First-principles data

Formula, System, Theory, Remark, Result
In in place of one Al atom 4.3 Å below the Al/Rh-terminated RhAl(110) surface, -, rev-vdW-DF2, this method missed its lab check on pure metals, "energy change on replacing one aluminum atom with indium drawn from gaseous InH3 less 3/2 H2, the removed atom going to solid aluminum -0.12 eV"
Ir-site Ru in amorphous Ir45Ta55, mean over sites, r²SCAN, not checked against measurements; a learned potential made the glass; only 2 sites gave a value, substitutional formation energy referenced to bulk Ru and bulk Ir 0.54 eV
single zinc solute atom on a substitutional site 2.5 Å below the (110) surface of copper, -, rev-vdW-DF2, this method missed its lab check on pure metals, Zn-for-Cu substitution energy vs. solid zinc and copper -0.24 eV; energy change on moving the impurity to this site from an equivalent site 3.7 Å below the surface -0.03 eV
Al/Ni-terminated NiAl(110) with one Ni atom 0.2 Å below the surface replaced by Hf, -, BEEF-vdW on rescaled rev-vdW-DF2 geometries, "the same calculation in rev-vdW-DF2 missed its lab check on pure metals; run without spin, though it may be magnetic", incorporation energy of Hf in place of Ni with respect to crystalline Hf and ferromagnetic crystalline Ni 1.36 eV; energy change on moving the impurity to this site from an equivalent site 4.2 Å below the surface -1.06 eV
single Ru_Si defect 6.1 Å beneath the Si-terminated CoSi2(111) surface, -, RPBE on rescaled rev-vdW-DF2 geometries, the same calculation in rev-vdW-DF2 missed its lab check on pure metals; the thin clean slab is slightly more stable with its upper planes slid, Ru-for-Si substitution energy vs. solid ruthenium and silicon 0.32 eV
Ni/Si-terminated NiSi(111) with one Si atom 2.5 Å below the surface replaced by Mo, axes b < a < c, BEEF-vdW on rescaled rev-vdW-DF2 geometries, "the same calculation in rev-vdW-DF2 missed its lab check on pure metals; a whole plane shifted sideways, so it may depend on the slab's size", Mo-for-Si substitution energy vs. solid molybdenum and silicon 1.87 eV; energy change on moving the impurity to this site from an equivalent site 4.9 Å below the surface -0.59 eV
Si-terminated C54 TiSi2(111) slab with Sb substituted at one Si site 3.1 Å below the surface, axes a < b < c, rev-vdW-DF2, this method missed its lab check on pure metals; the clean surface is partly reconstructed, "energy change on replacing one silicon atom with antimony drawn from gaseous SbH3 less 3/2 H2, the removed atom going to solid silicon -0.33 eV; energy change on moving the impurity to this site from an equivalent site 4.4 Å below the surface -0.05 eV"
Zr in place of one Al atom 4.7 Å below the Al-terminated θ-CuAl2(001) surface, -, BEEF-vdW on rescaled rev-vdW-DF2 geometries, the same calculation in rev-vdW-DF2 missed its lab check on pure metals, Zr-for-Al substitution energy vs. solid zirconium and aluminum -0.58 eV
"one Sb atom in Ir(111) (substitutional site, top surface layer)", Sb relaxes off the site, RPBE on rescaled rev-vdW-DF2 geometries, the same calculation in rev-vdW-DF2 missed its lab check on pure metals, "energy change on replacing one iridium atom with antimony drawn from gaseous SbH3 less 3/2 H2, the removed atom going to solid iridium -1.96 eV; energy change on moving the impurity to this site from an equivalent site 4.4 Å below the surface -2.28 eV"
S_Mo defect 3.1 Å beneath the Si-terminated surface of tetragonal MoSi2(112), S relaxes off the site, BEEF-vdW on rescaled rev-vdW-DF2 geometries, the same calculation in rev-vdW-DF2 missed its lab check on pure metals, formation energy of substitutional S on the Mo site relative to H2S(g) − H2(g) and Mo(s) 4.15 eV; energy change on moving the impurity to this site from an equivalent site 5.0 Å below the surface -0.80 eV
Ag substituting for one Mo atom 4.0 Å beneath the stepped Mo(321) surface, -, rev-vdW-DF2, this method missed its lab check on pure metals, Ag-for-Mo substitution energy vs. solid silver and molybdenum 1.82 eV
single molybdenum solute atom on a substitutional site 4.3 Å below the (111) surface of rhodium, -, rev-vdW-DF2, this method missed its lab check on pure metals, Mo-for-Rh substitution energy vs. solid molybdenum and rhodium -1.02 eV
Cu in place of one W atom 1.5 Å below the W(100) surface, -, r2SCAN+rVV10 on rescaled rev-vdW-DF2 geometries, the same calculation in rev-vdW-DF2 missed its lab check on pure metals, Cu-for-W substitution energy vs. solid copper and tungsten 1.56 eV; energy change on moving the impurity to this site from an equivalent site 4.6 Å below the surface -0.21 eV
"Sn_Ni in δ-Ni2Si(100) (Ni-terminated, 3.8 Å below the surface)", "axes b < a < c, Sn relaxes off the site", BEEF-vdW on rescaled rev-vdW-DF2 geometries, the same calculation in rev-vdW-DF2 missed its lab check on pure metals; the clean slab may be magnetic; a host atom moved far off its site, "substitution energy (Sn taken from solid α-Sn, Ni returned to ferromagnetic solid Ni) 2.62 eV"
one silicon atom incorporated on the aluminum sublattice of Al3Sc at 2.5 Å below the Al/Sc-terminated (111) face, -, rev-vdW-DF2, this method missed its lab check on pure metals, Si-for-Al substitution energy vs. solid silicon and aluminum -0.04 eV; energy change on moving the impurity to this site from an equivalent site 4.9 Å below the surface -0.14 eV
Hf-site Cu in amorphous Hf41Si11N48, mean over sites, RPBE on r2SCAN geometries, not checked against measurements; a learned potential made the glass, substitutional formation energy referenced to bulk Cu and bulk Hf 2.70 eV
single Ga_Si defect 3.0 Å beneath the Si-terminated NiSi2(111) surface, -, rev-vdW-DF2, this method missed its lab check on pure metals, "energy change on replacing one silicon atom with gallium drawn from gaseous GaH3 less 3/2 H2, the removed atom going to solid silicon -1.72 eV; energy change on moving the impurity to this site from an equivalent site 4.6 Å below the surface 0.00 eV"
single As-for-Ti substitution 4.2 Å under the Al-terminated (110) face of γ-phase TiAl, indices of the four-atom cell, rev-vdW-DF2, this method missed its lab check on pure metals, "energy change on replacing one titanium atom with arsenic drawn from gaseous AsH3 less 3/2 H2, the removed atom going to solid titanium -0.76 eV"
Cl in place of one Al atom 2.2 Å below the Al/Ir-terminated IrAl(110) surface, -, RPBE on rescaled rev-vdW-DF2 geometries, the same calculation in rev-vdW-DF2 missed its lab check on pure metals, "incorporation energy of Cl in place of Al (Cl supplied by gaseous HCl minus ½ H2, displaced atom going to crystalline Al) 6.60 eV; energy change on moving the impurity to this site from an equivalent site 4.4 Å below the surface -0.97 eV"
W-site Nb in amorphous W2N, mean over sites, RPBE on r2SCAN geometries, not checked against measurements; a learned potential made the glass, substitutional formation energy referenced to bulk Nb and bulk W -0.58 eV
Hf in place of one Pt atom in the top plane of the Pt(111) surface, -, r2SCAN+rVV10 on rescaled rev-vdW-DF2 geometries, the same calculation in rev-vdW-DF2 missed its lab check on pure metals, Hf-for-Pt substitution energy vs. solid hafnium and platinum -4.19 eV; energy change on moving the impurity to this site from an equivalent site 4.6 Å below the surface 0.74 eV
C substituting for one Ta atom at a depth of 4.2 Å in Si-terminated TaSi2(10-12), C relaxes off the site, BEEF-vdW on rescaled rev-vdW-DF2 geometries, "the same calculation in rev-vdW-DF2 missed its lab check on pure metals; a host atom moved far off its site; metastable, as the impurity lies lower away from the site", "substitution energy of C for Ta (C referenced to gas-phase CH4 minus 2 H2, Ta to solid Ta) 6.67 eV"
Cl substituting for one Si atom at a depth of 2.1 Å in Sc-terminated ScSi(010), axes c < a < b, rev-vdW-DF2, "this method missed its lab check on pure metals; run without spin, though it may be magnetic", "incorporation energy of Cl in place of Si (Cl supplied by gaseous HCl minus ½ H2, displaced atom going to crystalline Si) 0.60 eV"
Ga in place of one Pd atom 1.9 Å below the Pd(100) surface, -, RPBE on rescaled rev-vdW-DF2 geometries, the same calculation in rev-vdW-DF2 missed its lab check on pure metals, "energy change on replacing one palladium atom with gallium drawn from gaseous GaH3 less 3/2 H2, the removed atom going to solid palladium -3.29 eV; energy change on moving the impurity to this site from an equivalent site 3.9 Å below the surface -0.06 eV"